| Crystal | Space group | System | Method | Remark | Surface energy relative to the bulk and H2 molecules [J/m²] |
|---|---|---|---|---|---|
| orthorhombic SnGe(001) slab | Pmma | H-capped slab of thickness 6.2 Å | PET-OMat-S (machine-learned potential) | - | 0.676 |
| diamond cubic silicon(311) slab | - | H-capped slab of thickness 13.1 Å | LAK | doubtful: it includes the strain energy of another functional's geometry | 0.261 |
| orthorhombic SnGe3(110) slab | Pmm2 | H-capped slab of thickness 10.6 Å | r2SCAN meta-GGA | - | 0.441 |
| Ge5Si | P21 | (001) surface, 11.8 Å film, hydrogen-capped | PET-OMAD-S (machine-learned potential) | doubtful: the cells may differ in a second way, such as a distortion that only some of them made, so their differences needn't come from the stated change | 0.395 |
| monoclinic Sn3Ge2Si(010) slab | Cm | H-capped slab of thickness 4.3 Å | DFT (PBEsol) | - | 0.370 |
| Ge2Si3 | C2/c | (110) surface, 9.4 Å film, hydrogen-capped | PET-MAD-S 1.6 (machine-learned potential) | - | 0.411 |
| orthorhombic SiSn(001) slab | Fmmm | H-capped slab of thickness 5.5 Å | HSE06 hybrid DFT | doubtful: it includes the strain energy of another functional's geometry | 0.774 |
| orthorhombic SnGe2(001) slab | Imma | H-capped slab of thickness 12.0 Å | optB88-vdW | doubtful: it includes the strain energy of another functional's geometry | 0.750 |
| monoclinic Sn2GeSi2(110) slab | C2/m | H-capped slab of thickness 8.2 Å | r2SCAN meta-GGA | - | 0.322 |
| orthorhombic SiGe(100) slab | Pnnm | H-capped slab of thickness 11.1 Å | r2SCAN meta-GGA | doubtful: the cell's symmetry or starting geometry may have kept it from a lower structure | 0.571 |